First-principles data

Formula & Space group & System & Functional & Remark & Result \\
\hline
Ni2Al3 & P-3m1 & Mn on Ni's site & r²SCAN & not checked against measurements & dissolution energy of Mn with elemental bulk Mn and Ni as reference states 1.73 eV \\
Pd2Si & P-62m & Bi on Pd's site, the lowest of the inequivalent sites & PBEsol on r²SCAN geometries & not checked against measurements & dissolution energy of Bi with elemental bulk Bi and Pd as reference states 2.49 eV \\
TiSi & Pnma & interstitial P, most stable site, P taken from P2 gas & r²SCAN+rVV10 on rescaled r²SCAN geometries & not checked against measurements & heat of solution without zero-point correction 1.91 eV; energy of solution corrected for zero-point vibrations using r2SCAN frequencies 1.95 eV \\
ZrC & Fm-3m & Bi on Zr's site, rich limits set by the pure elements or spontaneous vacancies, ignoring other compounds & PBEsol on r²SCAN geometries & not checked against measurements & heat of solution of bulk bismuth at the Zr-rich limit 6.80 eV; heat of solution of bulk bismuth at the C-rich limit 5.83 eV \\
Ni$_2$Si & Pnma, no. 62 & Ag incorporated on the Si sublattice, chemical-potential range limited by precipitation of the pure elements or by vacancies forming spontaneously, without other compounds as competing phases & RPBE on r²SCAN geometries & not checked against measurements & heat of solution of bulk silver at the Ni-rich limit 0.74 eV; heat of solution of bulk silver at the Si-rich limit 2.29 eV \\
Ta$_4$N$_3$ & I4/mmm, no. 139 & Al interstitial, vacancy-ordered rock-salt structure & optB86b-vdW on r²SCAN geometries & not checked against measurements & heat of solution of Al from bulk aluminum 5.60 eV \\
HfN & Fm$\bar{3}$m, no. 225 & V_Hf–Br complex, Br with 6 N and 4 Hf neighbors, incl. vacancy formation, μ_Br from HBr with H$_2$ released, μ_Hf from pure Hf & RPBE on rescaled r²SCAN geometries & not checked against measurements & heat of solution without zero-point correction 6.81 eV; energy of solution corrected for zero-point vibrations using r2SCAN frequencies 6.83 eV \\
amorphous TiSi2O6 & - & one Ar atom, at one cell's lowest site, centred 3.07 Å from the nearest atom of the undisturbed glass, closest contact Ar to O 3.14 Å & r²SCAN+rVV10 & not checked against measurements; a learned potential made the glass & energy of solution from the gas phase (negative if energetically favourable) -0.27 eV; E$_{sol}$(with ZPE) − E$_{sol}$(without ZPE) 0.01 eV \\
TiSi$_2$ & Cmcm, no. 63 & V_Si–N complex, lowest-energy Si site, N coordinated by 3 Si and 2 Ti, vacancy formation energy included, N from NH$_3$ with H$_2$ released, Si referenced to the pure element & RPBE on rescaled r²SCAN geometries & not checked against measurements & heat of solution without zero-point correction 2.45 eV; energy of solution corrected for zero-point vibrations using r2SCAN frequencies 2.05 eV \\
TiB$_2$ & P6/mmm, no. 191 & In interstitial & optB86b-vdW on r²SCAN geometries & not checked against measurements; may not be converged with the cell's size; it pushes an atom of B off its site & heat of solution of In from bulk indium 13.34 eV \\
HfB2 & P6/mmm & H trapped at a vacancy of Hf, H next to 1 B, including the vacancy's formation, H taken from H2 gas, removed Hf referred to the pure element & r²SCAN+rVV10 on rescaled r²SCAN geometries & not checked against measurements & heat of solution without zero-point correction 5.31 eV; energy of solution corrected for zero-point vibrations using r2SCAN frequencies 5.40 eV \\
VN & P$\bar{6}$m2, no. 187 & Pd interstitial & PBEsol on r²SCAN geometries & not checked against measurements; it pushes an atom of V off its site & heat of solution of Pd from bulk palladium 13.20 eV \\
MoC & P$\bar{6}$m2, no. 187 & Ir incorporated on the C sublattice & RPBE on r²SCAN geometries & not checked against measurements; may not be converged with the cell's size & solution energy of Ir relative to bulk Ir and diamond 6.56 eV \\
TaB$_2$ & P6/mmm, no. 191 & Rh incorporated on the Ta sublattice & optB86b-vdW on r²SCAN geometries & not checked against measurements & dissolution energy of Rh with elemental bulk Rh and Ta as reference states 1.81 eV \\
antimony interstitial in amorphous La$_2$O$_3$ & - & charge state +5, E$_F$ at midgap, averaged over the lowest-energy site of each cell & r²SCAN & not checked against measurements; a learned potential made the glass; charge or spin leaves the guest in some cells; an electronic state is unsure; the glass settled further in some cells & insertion energy relative to bulk Sb 1.77 eV; insertion energy relative to an isolated Sb atom -0.77 eV \\
W$_2$C & P$\bar{3}$1m, no. 162 & Pt incorporated on the W sublattice & r²SCAN & not checked against measurements & dissolution energy of Pt with elemental bulk Pt and W as reference states 1.32 eV \\